Computed values

r2SCAN meta-GGA run on rhombohedral GeTe, +3% uniaxial strain along [11-20], other dimensions held finished: ⟨d_NN⟩ = 2.814 Å, shortest center-to-vertex distance in the Ge coordination polyhedron = 2.814 Å, maximum first-shell Ge–neighbour separation r_max = 3.351 Å
r2SCAN meta-GGA run on Rb₂SnH₆ (P3̄m1), on the lattice of K2SnH6 finished: ⟨d_NN⟩ = 2.077 Å, mean bond length between the Rb site and its 12 nearest neighbours = 2.872 Å
HSE06 hybrid DFT run on FeCuC5N6O (I4mm), +2.4% biaxial strain in the (001) plane, other dimensions held finished: ⟨d_NN⟩ = 1.246 Å, maximum first-shell N–neighbour separation r_max = 1.154 Å
r2SCAN meta-GGA run on Zr₃Ir₂NiZnAl₂ (Amm2), on the lattice of Ti3Ir2NiZnAl2 finished: ⟨d_NN⟩ = 2.541 Å, mean bond length between the Zr site and its 13 nearest neighbours = 2.816 Å